## O vacancy decorated with 2 F atoms near the amorphous SiO2/amorphous InGaZnO4 interface, 5.6 angstroms inside the SiO2 (amorphous) from interface 1
r²SCAN results
remark: one site in one model; not checked against measurements
passivation reaction energy (negative if exothermic) exchanging atoms with F2 molecules (Fermi level at mid-gap of amorphous InGaZnO4): -5.18 eV
passivation reaction energy (negative if exothermic) from 2 HF, releasing H2 (Fermi level at mid-gap of amorphous InGaZnO4): 0.46 eV